First-principles data

Task: estimate the r2SCAN+rVV10 result for a (101)-oriented Hg2I3Br surface [Cm, no. 8].
Answer: surface energy σ 0.23 J/m^2

Q: What does r2SCAN+rVV10 give for Ge6Sb7Te16 [P1, no. 1] (spin-unpolarized)?
A: The calculated band-gap energy is 0.00 eV.

Task: estimate the r2SCAN result for Ag16Cu8TcP7Se32 [P1, no. 1].
Answer: formation energy per atom -0.17 eV per atom

Task: estimate the HSE06 result for pyrochlore Lu2Ge2O7 [Fd-3m].
Answer: magnetic moment 0.00 μB/atom